MnFeCo2 in P2/m, +3% uniaxial strain along [100] | GGA-PBE | longest Fe bond length in the first coordination shell: 2.550 angstrom | avg. transverse strain εT: -0.653 %